Simulation summary

We ran HSE06 hybrid DFT on a sheet of Ca2MnBr6 and found that its VBM depth below vacuum is 7.65 eV.